Computed values

DFT (r2SCAN) predicts that Y8Sc23TcO48 (P2) has an incompressibility of 176 GPa.
DFT (r2SCAN) predicts that Co2GaGe2 (P-3m1) has an incompressibility of 154 GPa.
DFT (r2SCAN) gives Cu2WO4 (P-1) an incompressibility of 61 GPa.
r²SCAN+rVV10 predicts that BaRhAs (P2_13) has an incompressibility of 80 GPa.